W2Sr5N7 (P-1, triclinic); DFT (r2SCAN); electronic contribution to the dielectric constant 5.09; frequency of the softest optical mode at the Brillouin-zone center 71 cm⁻¹; maximum phonon frequency ω_max at Γ (with NAC) 903 cm⁻¹; lowest IR-active phonon frequency 71 cm⁻¹; static birefringence Δn(0) 0.655
BaSrTi2O6 (I4mm); hybrid DFT (HSE06); electronic contribution to the dielectric constant 4.94; frequency of the softest optical mode at the Brillouin-zone center -87 cm⁻¹; maximum phonon frequency ω_max at Γ (with NAC) 826 cm⁻¹; vs lab value: Ba0.5Sr0.5TiO3 (alloy, Pm-3m): electronic permittivity 5.72 (298 K, square of refractive index, film deposited at 40% OMR, refractive index squared)
TaSr2Na3O6 (Fddd, orthorhombic); PBE0; electronic contribution to the dielectric constant 3.13; frequency of the softest optical mode at the Brillouin-zone center 61 cm⁻¹; maximum phonon frequency ω_max at Γ (with NAC) 679 cm⁻¹
SnCrRbS4 (Pm, monoclinic); PBEsol+U, on the structure from r2SCAN+rVV10; electronic contribution to the dielectric constant 6.07
Sn2ZrO6 (P42/mnm, tetragonal); DFT (r2SCAN); electronic contribution to the dielectric constant 4.25; frequency of the softest optical mode at the Brillouin-zone center 94 cm⁻¹; maximum phonon frequency ω_max at Γ (with NAC) 763 cm⁻¹; mean wavenumber of the polar vibrational modes 258 cm⁻¹
MnNaRb2F6 (I4/mmm, tetragonal); HSE06, on the structure from r2SCAN+U; electronic contribution to the dielectric constant 2.15
YAG (Al5Y3O12); DFT (r2SCAN); electronic contribution to the dielectric constant 3.40; frequency of the softest optical mode at the Brillouin-zone center 120 cm⁻¹; maximum phonon frequency ω_max at Γ (with NAC) 867 cm⁻¹; vs lab value: electronic permittivity 3.5 (garnet)
orthorhombic PbCaO3; DFT (r2SCAN); electronic contribution to the dielectric constant 5.42; frequency of the softest optical mode at the Brillouin-zone center -15 cm⁻¹; maximum phonon frequency ω_max at Γ (with NAC) 623 cm⁻¹
hexagonal perovskite Ta4Ba5O15; hybrid DFT (HSE06); electronic contribution to the dielectric constant 4.17; frequency of the softest optical mode at the Brillouin-zone center 62 cm⁻¹; maximum phonon frequency ω_max at Γ (with NAC) 882 cm⁻¹
ZrPbO4 (I41/a, tetragonal); DFT (r2SCAN); electronic contribution to the dielectric constant 6.04; frequency of the softest optical mode at the Brillouin-zone center 14 cm⁻¹; maximum phonon frequency ω_max at Γ (with NAC) 658 cm⁻¹
GaGeO3 (P-31m, trigonal); r2SCANh; electronic contribution to the dielectric constant 3.54; frequency of the softest optical mode at the Brillouin-zone center 147 cm⁻¹; maximum phonon frequency ω_max at Γ (with NAC) 818 cm⁻¹
ZrSnO4 (Cmmm); r2SCANh; electronic contribution to the dielectric constant 4.11; frequency of the softest optical mode at the Brillouin-zone center 127 cm⁻¹; maximum phonon frequency ω_max at Γ (with NAC) 780 cm⁻¹